Calculated properties

Compound & Space group & System & Method & Remark & Result \\
\hline
Al2GaP2Sb & Imm2 & using the GaAl2P2As cell parameters & r2SCAN & - & calculated VBM–CBM gap 1.04 eV \\
TaScO4 & C2/c & - & HSE06 & - & calculated VBM–CBM gap 5.43 eV \\
ordered Hg0.4Zn0.6Se0.8Te0.2 & R3m & +0.5% biaxial strain parallel to (0001) & Stillinger-Weber (force field) & - & total energy per atom referenced to zero strain 0.464 meV per atom; average in-plane stress (tensile positive) 0.578 GPa \\
Cd3BeTe2Se2 & Cmm2 & - & HSE06 & - & calculated VBM–CBM gap 1.74 eV \\
Li3Te2 & P4mm & - & AM05 & - & ΔH_f -0.70 eV atom⁻¹ \\
ZrNb2Mg2 & I4/mmm & - & PBEsol & - & ΔH_f 0.17 eV atom⁻¹ \\
ZnCoRhTa & I-4m2 & P = 20 GPa & r2SCAN+rVV10 & - & near-Fermi-level density of states (DOS, window half-width ≈ 0.2 eV) 0.316 states/eV per atom; mean Fermi speed 5.883 10⁵ m/s \\
AlPtRhMg & F-43m & - & PBEsol & - & compression modulus 173 GPa \\
AlPt2Zr2Sb & I-42d & using the Zr2Ni2AlSb cell parameters & DSH & - & calculated minimum direct band gap 1.438 eV \\
K2FrF3 & P-3m1 & under uniaxial strain of +2.4% in the [0001] direction & PBEsol+SOC & - & calculated minimum direct band gap 5.056 eV \\
LuHI & R-3m & - & r2SCAN+D3(BJ) & - & ΔH_f -1.22 eV atom⁻¹ \\
In4GaAsSb4 & Imm2 & - & r2SCAN & without LO-TO splitting & highest phonon wavenumber at q = 0 (without LO–TO splitting) 209 cm-1 \\
ordered CsCaAs0.5Sb0.5 & P4mm & - & PBEsol & - & total (electronic + ionic) dielectric constant 12.1 \\
Ga4Ti2Zr & I4/mmm & - & PET-OMAD-S (machine-learned potential) & - & volume 16.2 A^3/atom \\
CdPb4STe4 & R-3m & -1.6% biaxial strain parallel to (0001) & PET-OMAD-S (machine-learned potential) & without LO-TO splitting & highest phonon wavenumber at q = 0 (without LO–TO splitting) 182 cm-1 \\
BeMg3S4 & R-3m & - & HSE06 & doubtful & hole eff. mass (directional harmonic avg.) 0.610 m_e \\